With rev-vdW-DF2, we obtain for HCOOH adsorbed on the (0001) surface of ruthenium precovered with 1.3 dmbd per nm² (1.59 nm² cell, dmbd: 2,3-dimethylbutadiene) (remark: this method missed its lab check on clean surfaces; the clean surface's cell may differ in width) a change in E_ads with respect to the pristine surface (positive = less strongly bound) of 0.02 eV. Calculations on SiH3CH3* on Si-terminated PtSi(011) (b < a < c) at a preadsorbed F coverage of 7.6 nm⁻² (1.58 nm² cell) with rev-vdW-DF2 (remark: this method missed its lab check on clean surfaces; the surface itself rearranges; the layer rearranges into a lower form than its reference; it may split as it lands; the layer has a lower arrangement that the search missed; may include a further rebuilding of the surface; it binds differently on the clean surface) yield a change in E_ads with respect to the pristine surface (positive = less strongly bound) of -0.19 eV.